DFT results

## MgCo2Mn4O12 (space group No. 5)
r²SCAN+U+rVV10 results
remark: elastically unstable
elastic constant (C46): 0.1 GPa

## Tb2Ni2In (space group Cmmm)
r²SCAN results
elastic constant (C44): 44.0 GPa
elastic constant (C55): 50.1 GPa
elastic constant (C66): 58.0 GPa